DFT results

When ZnLa2O4 (zinc lanthanum oxide) (No. 139) is calculated with r2SCAN, the hole mass (harmonic mean over directions) is 0.698 m_e.